{"compound": "monoclinic Al3Cu2Sr4", "space_group": "C2/m", "system": "(1 1 0) surface, 15.5 Å thick", "method": "DFT-HSE06", "remark": "doubtful: it includes the strain energy of another functional's geometry", "surface energy per unit area [J m-2]": 0.66}
{"compound": "D019 Ti3Sn", "space_group": "P63/mmc", "system": "(10-10) surface, 5.1 Å film", "method": "PET-OMat-S (machine-learned potential)", "surface energy per unit area [J m-2]": 1.35}